compound & symmetry & theory & shear modulus [GPa] & Young's modulus [GPa] & experiment \\
\hline
Cd1 Se2 Zn1 & No. 156 & r2SCAN & 20 & 54 & - \\
Mo3 Si2 Ti3 & No. 155 & r2SCAN & 101 & 258 & - \\
C2 Nb1 Zr1 & No. 123 & r2SCAN & 193 & 466 & Zr0.5Nb0.5C (alloy, Fm-3m): Young's modulus 451 GPa (before irradiation) \\